Within scalar-relativistic MP2, an isolated pair of neutral Se and Ta atoms (lowest electronic state found, classical scattering by the repulsive part of the potential, by centre-of-mass energy) (remark: not checked against measurements) is found to have a momentum-transfer cross section (at 100 eV) of 4.74 Å², a momentum-transfer cross section (at 300 eV) of 3.04 Å² and a momentum-transfer cross section (at 1000 eV) of 1.71 Å².

Within DFT-HSE06, O vacancy with added H near the amorphous HfO2/amorphous In2O3 interface (0.0 Å deep in a-HfO2, measured from interface 1) (remark: one site in one model) is found to have a net spin moment (charge state +1) of 0.00 μB, a length of the H atom's shortest bond, to In (charge state +1) of 2.085 Å and an intrinsic atomic orbital (IAO) charge of the H atom (charge state +1) of -0.30 e.